WC predicts that Mn2AuZn (space group P4/mmm) has a DOS near EF (about ±0.4 eV) of 0.678 states/eV per atom and a max. atomic spin moment ms of 3.603 μB.
PBEsol predicts that rhombohedral InAlAsSb (space group R3m) ([0001]–[11-20] shear strain: +6.75%) (remark: doubtful) has a DOS near EF (about ±0.2 eV) of 0.045 states/eV per atom.
PBE gives orthorhombic CaFeOS (space group Cmc21) (-0.5% isotropic strain within the (001) plane) a max. atomic spin moment ms of 3.003 μB, a strain energy of 0.331 meV per atom and an average in-plane stress (σxx + σyy)/2 (tensile > 0) of -0.564 GPa.
SevenNet-0 (machine-learned potential) gives monoclinic In2GeSiO7 (space group Cm) (+2.4% isotropic strain within the (001) plane) a volume per atom of 13 Å^3/atom.